First-principles data

Within DFT (LDA), wurtzite GaN with Mg on 8.33% of the cation sites and Ta on 4.17% of the cation sites (stress-free, one quasi-random Ga42Mg4Ta2N48 cell, uniform polarization reversal through the layered hexagonal structure) (remark: the same calculation in r2SCAN+rVV10 missed its lab check; real films switch at far lower fields) is found to have an intrinsic switching field from the maximum slope of the energy path, forward of 33.7 MV/cm and an ideal coercive field from the steepest point of the switching energy profile, backward of 34.7 MV/cm.

Within HSE06 ΔSCF on r²SCAN+rVV10 geometries, a surface Hf atom (bonded to 6 O, and to N of the adsorbate; 1.1 Å below the adsorbate-free surface's top heavy atom) beside intact adsorbed NH3 on OH-terminated m-HfO₂(001) (7.6 bridging OH nm⁻²) (coverage 0.95 per nm²) (remark: its lab check passed, but had no case like this; its calibration, in a metal, may not carry over; less sure for a transition metal in a compound) is found to have a Hf 4f7/2 binding energy (referenced to the vacuum level of the adsorbate-free surface, calibrated to one measured line) of 21.37 eV.

4H-SiC (P63mc) with Be on 1.56% of the Si sites (7.6×10²⁰ cm⁻³) (periodic array of neutral dopants, site beside 4 C (hexagonal), at the undoped r2SCAN lattice, site symmetry 3m, no spin-orbit coupling) was studied in DFT-r2SCAN (remark: not checked against measurements; another form is close in energy, and other methods may prefer it; its carriers are neither clearly free nor bound; the valence band edge is ill-defined), where its calculated mean energy of the minority-spin in-gap impurity band above the valence band maximum equals 0.24 eV, its calculated lowest energy of the in-gap impurity band in the minority-spin channel with respect to the valence band edge equals 0.16 eV, its calculated energy above E_v of the top of the minority-spin impurity band in the band gap equals 0.34 eV, its band filling of the minority-spin impurity states in the gap equals 0.0 %, its fraction of the minority-spin in-gap impurity band localized on Be equals 7 % and its contribution of the atoms neighboring Be to the minority-spin in-gap impurity band equals 34 %.

Within r²SCAN on HSE06 geometries, a Zr substitutional on Ga paired with a native O interstitial in monoclinic Ga₂O₃ (charge 0, spin 1/2, on the Ga site with 6 O at a mean 2.00 Å, about C1 symmetry) (remark: this charge is never the stable one) is found to have a total spin population on the Ga atoms of -0.02 electrons, a total spin population on the O atoms of 1.03 electrons and a total spin population on the Zr atoms of -0.01 electrons.

The reaction Ge-O-H* + LaCp3 → Ge-O-La(C5H5)2* + CpH (next cycle's ligand exchange; following O-H* + GeCl4 → O-GeCl3* + HCl and then O-GeCl3* + H2O → O-GeCl2(OH)* + HCl and then O-GeCl2(OH)* + H2O → O-GeCl(OH)2* + HCl and then O-GeCl(OH)2* + H2O → O-Ge(OH)3* + HCl; the grafted Ge is bonded to one O of the surface) on SiO₂(101) (α-cristobalite, 4.9 single silanols/nm²) (1.63 nm² cell) was studied in transition-state theory on HSE06-D3(BJ)//r²SCAN+rVV10 (remark: r2SCAN+rVV10 missed its lab check on barriers; the products lie above the transition state), where its log10(k/s⁻¹) from the adsorbed state at 100 °C equals 5.5, its log10(k/s⁻¹) from the adsorbed state at 200 °C equals 7.1, its log10(k/s⁻¹) from the adsorbed state at 300 °C equals 8.1 and its log10(k/s⁻¹) from the adsorbed state at 400 °C equals 8.9.

Within RPBE on rescaled r²SCAN geometries, an unsupported (101) film with a thickness of 1.16 nm, made of tetragonal Al₃Hf (No. 139) (D022 structure, 13 atomic layers, both faces Al-terminated and cut 0.90 Å above the next Al layer, 300 K, current along [1-1-1]) (remark: not checked against measurements; partly reconstructed from the ideal cut) is found to have a ballistic conductance divided by width (G_b/W) of 5.07 G₀/nm, a ballistic conductance per unit cross-sectional area of 0.333 ×10¹⁵ S/m², a ballistic conductance per unit area relative to bulk of 0.703 and a (σ/τ)/(σ/τ)_bulk at equal constant τ of 0.560.

Within LAK on r²SCAN+rVV10 geometries, 2H-MoTe₂ (P63/mmc) substitutionally doped with tantalum to 2.6×10²⁰ cm⁻³ (2% of the molybdenum sites) (bulk layered crystal, periodic array of neutral dopants, at the undoped r2SCAN+rVV10 lattice, no spin-orbit coupling) (remark: not checked against measurements) is found to have a VBM shift upon doping, with host-core alignment of 0.031 eV, a remaining spectral weight at the top of the valence band of 94 %, an atom-projected weight of Ta at the valence band edge E_V of 2.0 %, a ΔE_C on doping (host-core aligned) of 0.013 eV, a spectral weight P_Km(k) of the conduction band edge state of 99 % and a Ta-projected weight of the conduction-band edge of 0.4 %.

Within HISS, V_O–H complex near the a-La₂O₃/a-HfO₂ interface (0.5 Å into the amorphous HfO2 from interface 1) (remark: one site in one model; a metastable level in HSE06; the passivant doesn't stay bonded at the defect; includes a wider rearrangement of the stack; the same calculation in HSE06 missed its lab check) is found to have a trap energy E_T − E_V for the +3/+2 transition, with respect to the a-La₂O₃ valence band of 4.29 eV and a trap energy E_T − E_V for the +2/+1 transition, with respect to the a-La₂O₃ valence band of 2.00 eV.

Within HSE06 on r²SCAN+rVV10 geometries, monoclinic P21/c HfO₂ with 6.25% cation-site Ho doping and 1.56% of O sites vacant for charge compensation (stress-free, one quasi-random Hf30Ho2O63 cell) (remark: not checked against measurements; 4f levels left out) is found to have a calculated band gap E_g (counting any defect levels) of 5.36 eV.

gaseous AsH2(OEt) (name: ethoxyarsine) was studied in binary-encounter-Bethe (BEB) theory on G0W0 levels//ωB97X-D3(BJ) (remark: this method missed its lab check), where its total electron-impact ionization cross section at the peak equals 12.3 Å².

Within RPBE, cubic BaSnO₃ (No. 221) (cubic perovskite structure, in tension along [100], other stresses relaxed) (remark: past the first instability in r2SCAN) is found to have a Cauchy stress at 22.5% tensile strain of 14.8 GPa, a Cauchy stress at 25% tensile strain of 14.7 GPa and a Cauchy stress at 27.5% tensile strain of 14.4 GPa.

Within r²SCAN on r²SCAN+rVV10 geometries, a surface W atom (bonded to 10 W, and to S of the adsorbate; level with the adsorbate-free surface's top heavy atom; one of 4 alike) beside reacted COS (split into CO (on W) and S (on W)) on bare W(110) (coverage 0.88 per nm²) (remark: other products may be lower) is found to have a Bader atomic charge q(W) in the electronic ground state of 0.17 e, a Bader charge on W in the core-hole state, including the charge of the hole of -0.42 e and a spread of initial-state W 4f7/2 binding-energy shifts over like sites (maximum minus minimum) of 0.23 eV.

Within r²SCAN+rVV10//rev-vdW-DF2, H₂O/Mo(110) with 2.3 EtCp nm⁻² preadsorbed (1.75 nm² cell) (remark: the same calculation in rev-vdW-DF2 missed its lab check on clean surfaces) is found to have an adsorption energy ΔE_ads (exothermic negative) of -0.48 eV.

The reaction In-O + HBr → In-Br + H-O of one molecule with one In-O bond in glassy In₂O₃ (at one 2.23 Å bond picked as typical, with the attacked In bonded to 6 O, and the leaving O to 4 In at angles of 101°, 103° and 114° to the bond) was studied in rev-vdW-DF2 on r²SCAN+rVV10 geometries (remark: the same calculation in r2SCAN+rVV10 missed its lab check on reaction energies; a learned potential made the glass; other bonds change too; the search is unsure in glasses with a metal; the molecule falls apart with no barrier; the attacked bond doesn't fully break; the gap nearly closes, so one determinant may be unreliable), where its reaction energy ΔE referenced to the isolated molecule and the bare glass, negative if favorable equals 1.95 eV.

Within DFT-r2SCAN, interstitial H at the Sb core of the 90° Shockley partial in GaSb (F-43m) (Burgers vector 1/6⟨112⟩, line along ⟨110⟩, glide plane (111), core structure: glide set, with the double-period reconstruction, one defect per 17.3 Å of line) is found to have a nearest-neighbor distance of H in bulk, q = +1 of 1.77 angstrom and a Löwdin atomic charge on H in the bulk (q = +1) of -0.09 e.

Within DFT-r2SCAN, N on Ge's site next to Sn on Ge's site in diamond-cubic Ge (Fd-3m) (at the measured lattice, charge -1, Cs symmetry, local vibrational mode: the 2nd highest of 2) (remark: the structure may be metastable in r2SCAN) is found to have a ν_harm(¹⁵N) − ν_harm(¹⁴N) for isotopic substitution of the defect N of -16.9 cm-1.